Calculated properties

Formula & Symmetry & Functional & Average of the 2 shortest interatomic distances from the Ag site [Å] \\
\hline
LiAgP₂ (lithium silver phosphide) & C2/m & HSE06 & 2.434 \\